r²SCAN + spin-orbit coupling run on wurtzite LaN finished: spin splitting ΔE_VB = 8 meV, conduction-band spin splitting = 0.00 meV
r²SCAN run on Au2SiSb (R-3m) finished: Au 5d orbital occupancy per atom = 9.5, occupied Au 5d band centre relative to E_F = -5.24 eV, Si 3p orbital occupancy per atom = 2.9, occupied Si 3p band centre relative to E_F = -4.01 eV, Sb 5s orbital occupancy per atom = 1.9, occupied Sb 5s band centre relative to E_F = -9.17 eV
r²SCAN+rVV10 run on triclinic C₉H₁₀N₄O₄ (P1̄, No. 2) finished: hole mass m_h at 13 degrees from [101] = 4.7 m_e, hole effective mass at 6° from the normal to the ac plane = 13 m_e, hole effective mass m_h* at 24° from the (100) normal = 28 m_e
HSE06 run on SrGeTeO6 (P-31c) finished: calculated direct band gap = 5.26 eV, calculated band gap in the presence of spin-orbit coupling = 5.15 eV, calculated direct gap E_g,dir with spin-orbit coupling included = 5.25 eV
r²SCAN+rVV10 run on C14H18Cl2N2Pt (P21/c) finished: N 2p orbital occupancy per atom = 3.4, band center ε_2p − E_VBM of occupied N states = -5.69 eV, H 1s orbital occupancy per atom = 0.7, band center ε_1s − E_VBM of occupied H states = -5.53 eV, Pt 5d orbital occupancy per atom = 8.5, band center ε_5d − E_VBM of occupied Pt states = -1.79 eV
r²SCAN+U run on tetragonal Mn₂MgF₆ (P4₂/mnm, No. 136) finished: largest sphere-integrated spin magnetic moment = 4.26 μ_B, avg. spin splitting (VBM − 1 eV to VBM) = 0.060 eV, average spin splitting within 1 eV above the conduction band minimum = 0.015 eV, energy difference E_non-AM − E_AM between the most stable non-altermagnetic and altermagnetic orders = 0.1 meV per magnetic atom
r²SCAN run on monoclinic Sn₄CaSr₃O₁₂ (Pm, No. 6) finished: stiffness coefficient c46 = -1.1 GPa
r²SCAN run on PtIn7GeO8 (F-43m) (remark: metallic, and in good metals electrons carry most of the heat) finished: ratio of bulk to shear moduli (K/G) = 2.35, longitudinal elastic wave velocity (v_l) = 5.12 km s⁻¹, transverse acoustic velocity = 2.67 km s⁻¹, average acoustic velocity = 2.99 km s⁻¹, θ_D = 355 K, minimum lattice contribution to the thermal conductivity = 0.93 W/mK
r²SCAN run on tetragonal Ga₂RhV (P4/mmm, No. 123) finished: closest Rh–Ga contact distance = 2.59 angstrom, closest V–Ga contact distance = 2.70 angstrom
r²SCAN run on tetragonal GaRu₄Sc₅ (P4/mmm, No. 123) finished: mean Bader basin volume V_Bader of Sc = 10.3 Å^3, mean Bader basin volume V_Bader of Ru = 23.2 Å^3, mean Bader basin volume V_Bader of Ga = 23.4 Å^3
r²SCAN run on tetragonal ZnRh₅Y₂B₂ (P4/mbm, No. 127) finished: N(E_F) = 0.41 per eV per atom
r²SCAN run on rhombohedral GaTi₂N (R3m, No. 160) finished: stiffness coefficient c11 = 333 GPa, stiffness coefficient c12 = 77.5 GPa, stiffness coefficient c13 = 98.0 GPa, stiffness coefficient c33 = 314 GPa, stiffness coefficient c44 = 119 GPa, stiffness coefficient c14 = -10.2 GPa